Computed values

At the HISS level, Co_{i} in 4H-SiC (net spin 2 μB at charge +1 and 1 μB at charge 0, in a metastable form at charge 0) (remark: one charge is never the lowest (negative U); a lower electronic state was found; one vibration describes it poorly; such values missed their lab check) shows a dimensionless Huang–Rhys coupling constant S for the defect relaxing in charge state +1 from its charge 0 geometry of 45, an effective harmonic phonon energy of the q = +1 potential energy curve in the +1/0 configuration coordinate diagram of 26 meV, a dimensionless Huang–Rhys coupling constant S for the defect relaxing in charge state 0 from its charge +1 geometry of 41, an effective harmonic phonon energy of the q = 0 potential energy curve in the +1/0 configuration coordinate diagram of 23 meV and a PL band width W(0 K) for hole capture by the 0 state of 0.31 eV.

At the scalar-relativistic r2SCAN level, an isolated system of one neutral cobalt atom and one neutral nickel atom (lowest electronic state found) shows a gap from the lowest to the next electron configuration found with the atoms 0.25 Å apart of 0.44 eV, a gap from the lowest to the next electron configuration found with the atoms 0.3 Å apart of 0.22 eV, a gap from the lowest to the next electron configuration found with the atoms 0.35 Å apart of 0.27 eV, a gap from the lowest to the next electron configuration found with the atoms 0.45 Å apart of 0.23 eV, a gap from the lowest to the next electron configuration found with the atoms 0.5 Å apart of 0.01 eV and a gap from the lowest to the next electron configuration found with the atoms 0.6 Å apart of 0.71 eV.

At the transition-state theory on HSE06-D3(BJ)//r2SCAN+rVV10 level, the etch step (*Ge)(*GeH)2GeH + H2O(g) + H2O(g) → (*Ge)(*GeH)GeH(OH) + *GeH2 + H2O(g) (H2O breaking the Ge-Ge chain bond, with a second H2O as the proton's relay) on H-Ge(110) surface with each top Ge atom singly terminated (1.36 nm² cell) (remark: r2SCAN+rVV10 missed its lab check on barriers) shows a log10 k (k in s⁻¹, reaction from the adsorbed state, 25 °C) of -24.5, a log10 k (k in s⁻¹, reaction from the adsorbed state, 250 °C) of -10.4 and a log10 k (k in s⁻¹, reaction from the adsorbed state, 600 °C) of -3.0.

According to r2SCAN, cleavage along the (310) plane of RuAl in Pm-3m, #221 (cut between atomic planes 0.94 Å apart, with Ru and Al outermost on both sides) (remark: r2SCAN probably overstates the clean faces' magnetism) has a maximum local magnetic moment at a rigid opening of 0.6 Å of 0.44 μ_B, a maximum local magnetic moment at a rigid opening of 0.8 Å of 0.61 μ_B, a maximum local magnetic moment at a rigid opening of 1.05 Å of 0.73 μ_B, a maximum local magnetic moment at a rigid opening of 1.4 Å of 0.88 μ_B, a maximum local magnetic moment at a rigid opening of 1.9 Å of 1.00 μ_B and a maximum local magnetic moment at a rigid opening of 2.6 Å of 1.07 μ_B.

According to ωB97M-V//ωB97X-D3(BJ), gaseous MoMeF (name: fluoro(methyl)molybdenum) (remark: a ground state's spin is unsure) has a ΔE for anion relaxation from the neutral equilibrium structure of -0.18 eV.

At the B3LYP-D4/C-PCM level, the second transition state in the aqueous cleavage of the Si-N bond of Si(NH2)3-N(SiH3)2 (a cluster model of silicon nitride) by NH2OH (by its O) (3 further explicit waters, etchant at 1 mol/L, associative path; at this point: H transfer) shows a distance between the central Si and the leaving N of 1.772 Å and a magnitude of the imaginary wavenumber of 981 cm⁻¹.

At the rev-vdW-DF2 level, CH2C adsorbed on the (131) surface of C54-phase TiSi2 with mixed Si/Ti termination (lattice parameters a < b < c) (remark: this method missed its lab check) shows an E_form using CH4 gas and H2 gas as references of 1.70 eV.

At the PBE0-D3(BJ)//ωB97X-D3(BJ) level, gas-phase negative ion formation via e⁻ + CrBr4 → CrBr3⁻ + Br (remark: not checked against measurements) shows a thermochemical threshold at 0 K of -1.90 eV.

According to r2SCAN, the (O_{N} + Mg_{Al}) complex in AlN (charge 0, atom: Mg with 3 N at 2.00 to 2.03 Å and 1 O at 2.08 Å, part of the defect) has a ground-state q_Bader(Mg) of 1.62 e.

At the LDA level, wurtzite GaN alloyed with Lu at 16.7% of the cation sites ((0001) film at -1% biaxial strain, one quasi-random Ga40Lu8N48 cell, lowest unconstrained path found for polarization reversal in 48 formula units) (remark: not checked against measurements) shows a switching barrier E_b of 104.5 meV per formula unit.

At the RPBE on rescaled rev-vdW-DF2 geometries level, Cu replacing one Ni atom at a depth of 4.4 Å in Ni-terminated δ-Ni2Si(100) (axes b < a < c) (remark: the same calculation in rev-vdW-DF2 missed its lab check on pure metals; the clean slab may be magnetic) shows a Cu_Ni defect formation energy (μ_Cu from solid Cu, μ_Ni from ferromagnetic bulk Ni) of 0.71 eV.

At the HSE06 on r2SCAN geometries level, an O atom (bonded to 1 In, 1 Ga and 2 Zn; 2.91 Å from the defect) at an O vacancy (charge +2; the missing O was bonded to 2 In and 2 Zn; nearest metals Zn at 2.1 Å, In at 2.4 Å, In at 2.5 Å, Zn at 2.5 Å and In at 3.2 Å) in amorphous InGaZnO_x (In/Ga/Zn molar ratio 3/1/2) (remark: such values missed their lab check; a learned potential made the glass) shows a C_Q (e²qQ/h) of ¹⁷O of -3.22 MHz.